Q: What does r²SCAN+rVV10 give for tetragonal Ta₉IrSb₂ (#131)?
A: The net spin moment is 0.00 μ_B/atom.